{"formula": "triclinic F5 Mn3 O1", "sg": "P1", "xc": "r²SCAN+U", "plasma frequency [eV]": 0.58, "rms Fermi velocity [×10⁵ m/s]": 0.88, "resistivity times mean free path [×10⁻¹⁶ Ω m²]": 143, "lowest plasma frequency [eV]": 0.43, "highest plasma frequency [eV]": 0.76, "resistivity times mean free path along best axis [×10⁻¹⁶ Ω m²]": 91.8}
{"formula": "tetragonal Au1 Ge3 La1", "sg": "I4mm", "xc": "r²SCAN", "states at the Fermi level per eV per atom of its element (La 5d)": 0.38, "states at the Fermi level per eV per atom of its element (La 4f)": 0.15, "states at the Fermi level per eV per atom of its element (Au 5d)": 0.17, "states at the Fermi level per eV per atom of its element (Ge 4s)": 0.086, "states at the Fermi level per eV per atom of its element (Ge 4p)": 0.31}